First-principles data

r2SCAN+rVV10 predicts that amorphous Al-Hf-O (cation ratio Al:Hf = 50:50) (remark: a learned potential made the glass) has a mean Z*_Al of 2.96 e, a mean Z*_Hf of 4.76 e and a mean Z*_O of -2.21 e.

r2SCAN+rVV10 predicts that amorphous (Si$_{0.69}$Ge$_{0.31}$)O$_2$ (remark: a learned potential made the glass) has a mean Z*_Ge of 3.17 e, a mean Z*_O of -1.61 e and a mean Z*_Si of 3.24 e.

r2SCAN+rVV10 predicts that amorphous germanium-tellurium-selenium (33 at.% Ge, 40 at.% Te and 27 at.% Se) (remark: a learned potential made the glass) has a mean Z*_Ge of 2.19 e, a mean Z*_Se of -1.70 e and a mean Z*_Te of -0.65 e.

r2SCAN+rVV10 predicts that amorphous Si-Zr-Ti-B-O (cation ratio Si:Zr:Ti:B = 73:12:9:6) (remark: a learned potential made the glass) has a mean Z*_B of 2.33 e, a mean Z*_O of -1.77 e, a mean Z*_Si of 3.40 e, a mean Z*_Ti of 3.77 e and a mean Z*_Zr of 4.32 e.

r2SCAN+rVV10 predicts that amorphous Si:H (34 at.% H, ρ = 2.067 g/cm³) (remark: a learned potential made the glass) has a mean Z*_H of -0.60 e and a mean Z*_Si of 0.31 e.

r2SCAN+rVV10 gives amorphous ITZO (In:Zn:Sn = 36:36:28) (remark: a learned potential made the glass) a mean Z*_In of 3.26 e, a mean Z*_O of -2.10 e, a mean Z*_Sn of 3.97 e and a mean Z*_Zn of 2.14 e.

r2SCAN+rVV10 gives amorphous Si-Al-Mg-O (cation ratio Si:Al:Mg = 55:34:11) (remark: a learned potential made the glass) a mean Z*_Al of 2.69 e, a mean Z*_Mg of 2.03 e, a mean Z*_O of -1.67 e and a mean Z*_Si of 3.15 e.

r2SCAN+rVV10 predicts that amorphous Sn-Si-Mg-O (cation ratio Sn:Si:Mg = 66:20:14) (remark: a learned potential made the glass) has a mean Z*_Mg of 2.16 e, a mean Z*_O of -1.94 e, a mean Z*_Si of 3.37 e and a mean Z*_Sn of 3.98 e.

r2SCAN+rVV10 gives amorphous Sn-Ga-O (cation ratio Sn:Ga = 64:36) (remark: a learned potential made the glass) a mean Z*_Ga of 3.08 e, a mean Z*_O of -2.05 e and a mean Z*_Sn of 4.10 e.

r2SCAN+rVV10 predicts that amorphous (Hf$_{0.53}$Ti$_{0.25}$Si$_{0.22}$)O$_2$ (remark: a learned potential made the glass) has a mean Z*_Hf of 5.01 e, a mean Z*_O of -2.33 e, a mean Z*_Si of 3.69 e and a mean Z*_Ti of 4.67 e.

r2SCAN+rVV10 predicts that amorphous B60N40 at 2.518 g/cm³ (remark: a learned potential made the glass) has a mean Z*_B of 1.52 e and a mean Z*_N of -2.28 e.

r2SCAN+rVV10 predicts that amorphous Ta-Hf-Al-Zr-O (cation ratio Ta:Hf:Al:Zr = 40:28:16:16) (remark: a learned potential made the glass) has a mean Z*_Al of 3.16 e, a mean Z*_Hf of 5.03 e, a mean Z*_O of -2.38 e, a mean Z*_Ta of 5.78 e and a mean Z*_Zr of 5.20 e.

r2SCAN+rVV10 predicts that amorphous Hf75Lu25 oxide (remark: a learned potential made the glass) has a mean Z*_Hf of 4.92 e, a mean Z*_Lu of 3.79 e and a mean Z*_O of -2.47 e.

r2SCAN+rVV10 gives amorphous Hf$_{20.5}$Y$_{18.1}$O$_{47.9}$N$_{13.5}$ (remark: a learned potential made the glass) a mean Z*_Hf of 4.65 e, a mean Z*_N of -3.10 e, a mean Z*_O of -2.56 e and a mean Z*_Y of 3.83 e.

r2SCAN+rVV10 gives amorphous Al-doped HfO$_2$ (17 cation % Al) (remark: a learned potential made the glass) a mean Z*_Al of 2.99 e, a mean Z*_Hf of 4.95 e and a mean Z*_O of -2.41 e.

r2SCAN+rVV10 predicts that amorphous Si-Sr-Al-O (cation ratio Si:Sr:Al = 64:29:7) (remark: a learned potential made the glass) has a mean Z*_Al of 2.69 e, a mean Z*_O of -1.71 e, a mean Z*_Si of 3.09 e and a mean Z*_Sr of 2.42 e.

r2SCAN+rVV10 gives amorphous Hf$_{18.4}$Zr$_{12.5}$Al$_{5.9}$O$_{48.7}$N$_{14.6}$ (remark: a learned potential made the glass) a mean Z*_Al of 2.96 e, a mean Z*_Hf of 4.88 e, a mean Z*_N of -3.15 e, a mean Z*_O of -2.56 e and a mean Z*_Zr of 5.10 e.

r2SCAN+rVV10 predicts that amorphous Hf56Al20Zr17Nb7 oxide (remark: a learned potential made the glass) has a mean Z*_Al of 3.04 e, a mean Z*_Hf of 4.96 e, a mean Z*_Nb of 5.54 e, a mean Z*_O of -2.39 e and a mean Z*_Zr of 5.05 e.

r2SCAN+rVV10 predicts that amorphous Si$_{0.597}$N$_{0.403}$:H (28 at.% H, ρ = 2.331 g/cm³) (remark: a learned potential made the glass) has a mean Z*_H of -0.40 e, a mean Z*_N of -2.70 e and a mean Z*_Si of 2.06 e.

r2SCAN+rVV10 predicts that amorphous La53Si26Al21 oxide (remark: a learned potential made the glass) has a mean Z*_Al of 2.68 e, a mean Z*_La of 4.00 e, a mean Z*_O of -2.15 e and a mean Z*_Si of 3.16 e.

r2SCAN+rVV10 predicts that amorphous Al-Si-P-O (cation ratio Al:Si:P = 51:37:12) (remark: a learned potential made the glass) has a mean Z*_Al of 2.74 e, a mean Z*_O of -1.66 e, a mean Z*_P of 3.55 e and a mean Z*_Si of 3.19 e.

r2SCAN+rVV10 predicts that amorphous Si63B19P10La8 oxide (remark: a learned potential made the glass) has a mean Z*_B of 2.31 e, a mean Z*_La of 3.80 e, a mean Z*_O of -1.63 e, a mean Z*_P of 3.48 e and a mean Z*_Si of 3.24 e.

r2SCAN+rVV10 gives amorphous Ti68Bi32 oxide (remark: a learned potential made the glass) a mean Z*_Bi of 4.60 e, a mean Z*_O of -2.72 e and a mean Z*_Ti of 5.15 e.

r2SCAN+rVV10 gives amorphous Hf52Al32Zr16 oxide (remark: a learned potential made the glass) a mean Z*_Al of 3.02 e, a mean Z*_Hf of 4.85 e, a mean Z*_O of -2.33 e and a mean Z*_Zr of 4.99 e.

r2SCAN+rVV10 predicts that amorphous Ba$_{2.8}$O$_{62}$Bi$_{22.6}$Si$_{12.6}$ (remark: a learned potential made the glass) has a mean Z*_Ba of 2.82 e, a mean Z*_Bi of 3.82 e, a mean Z*_O of -2.21 e and a mean Z*_Si of 3.39 e.

r2SCAN+rVV10 predicts that amorphous Si46Se54 (remark: a learned potential made the glass) has a mean Z*_Se of -1.28 e and a mean Z*_Si of 1.51 e.

r2SCAN+rVV10 predicts that amorphous germanium-selenium-sulfur (14 at.% Ge, 19 at.% Se and 67 at.% S) (remark: a learned potential made the glass) has a mean Z*_Ge of 2.37 e, a mean Z*_S of -0.47 e and a mean Z*_Se of -0.10 e.

r2SCAN+rVV10 gives amorphous Ge44Se35Te21 (remark: a learned potential made the glass) a mean Z*_Ge of 2.27 e, a mean Z*_Se of -1.95 e and a mean Z*_Te of -1.51 e.

r2SCAN+rVV10 predicts that amorphous germanium-tellurium-selenium (33 at.% Ge, 35 at.% Te and 32 at.% Se) (remark: a learned potential made the glass) has a mean Z*_Ge of 2.24 e, a mean Z*_Se of -1.59 e and a mean Z*_Te of -0.63 e.

r2SCAN+rVV10 gives amorphous germanium-silicon-selenium (28 at.% Ge, 23 at.% Si and 49 at.% Se) (remark: a learned potential made the glass) a mean Z*_Ge of 1.26 e, a mean Z*_Se of -1.56 e and a mean Z*_Si of 1.82 e.

r2SCAN+rVV10 predicts that amorphous Si74Zr16B10 oxide (remark: a learned potential made the glass) has a mean Z*_B of 2.28 e, a mean Z*_O of -1.72 e, a mean Z*_Si of 3.31 e and a mean Z*_Zr of 4.27 e.

r2SCAN+rVV10 gives amorphous La-Al-Zr-O (cation ratio La:Al:Zr = 53:41:6) (remark: a learned potential made the glass) a mean Z*_Al of 2.68 e, a mean Z*_La of 4.04 e, a mean Z*_O of -2.29 e and a mean Z*_Zr of 4.71 e.